First-principles data

## SbGaP2 (space group P3m1, trigonal)
PBE results
electronic density of states near the Fermi level (within about 0.2 eV): 0.369 states/eV per atom

## GaRe4Y2GeC2 (space group Amm2, orthorhombic)
PBEsol results
theoretical density: 11.43 g/cc
nearest-neighbor distance averaged over all atoms: 2.207 Å
cell length a: 7.517 Å
unit-cell edge length b: 3.931 Å
c: 10.71 Å
avg. NN distance at the Ga site (6 neighbors): 2.527 Å

## In2S3, free-standing 2D crystal, lattice fixed to that of Sb2S3
PBE+D4 results
electron effective mass m*: 0.27 mₑ

## Hg2AsBr (space group P3m1)
RPBE+D3 results
electronic density of states near the Fermi level (within about 0.2 eV): 0.144 states/eV per atom

## NaBrF2 (space group R-3m, rhombohedral)
PBEsol+D3(BJ) results
electron effective mass m*: 0.87 mₑ

## CuGaSn2O6 (space group R3)
PBE results
average volume per atom: 11.9 Å³ per atom

## SnAg6Sb (space group Pmm2, orthorhombic)
PBE results
formation energy from the elements: 0.00 eV per atom

## In2AlSb3 (space group P3m1)
r2SCAN results
average volume per atom: 33.2 Å³ per atom